PBEsol predicts that In4GaP4As (space group Cm) (-1% biaxial strain in the (001) plane) has a lattice constant a of 21.23 angstrom, a b-axis lattice constant of 4.077 angstrom, a length of lattice vector c of 5.881 angstrom, a calculated density of 4.931 g cm⁻³, a mean nearest-neighbour distance of 2.473 angstrom and a min. As–1NN distance of 2.588 angstrom. r2SCAN predicts that Hf2CSi (space group Pmmn, no. 59) has a lattice constant a of 3.260 angstrom, a b-axis lattice constant of 5.113 angstrom, a length of lattice vector c of 7.518 angstrom, a calculated density of 10.52 g cm⁻³, a mean nearest-neighbour distance of 2.346 angstrom and a min. Hf–1NN distance of 2.259 angstrom.